DFT results

[rev-vdW-DF2] pristine m-ZrO2(-111), ordered monolayer of the thiol C7H8S (R-SH → RS* + H*, R = benzyl, H* on a surface anion), surface density 4.51 molecules per nm², 2 in each cell (remark: protons moved, so the layer isn't quite the equation's product): average number of bonds formed with the substrate = 1.5 per molecule, mean S_ads–Zr_surf bond length = 2.81 angstrom
[rev-vdW-DF2] adsorbate-free Ru(0001) surface, ordered monolayer of the phosphonic acid C7H9O3P (R-PO(OH)2 → RPO3H* + ½ H2, R = benzyl), surface density 3.17 molecules per nm², 1 in each cell: average number of bonds formed with the substrate = 3 per molecule, mean O_ads–Ru_surf bond length = 2.26 angstrom
[rev-vdW-DF2] uncoated AlN(10-10) substrate, ordered monolayer of the phosphonic acid C6H7O3P (R-PO(OH)2 → RPO3H* + H*, R = phenyl, H* on a surface anion), surface density 3.24 molecules per nm², 1 in each cell (remark: protons moved, so the layer isn't quite the equation's product): average number of bonds formed with the substrate = 2 per molecule, mean O_ads–Al_surf bond length = 1.76 angstrom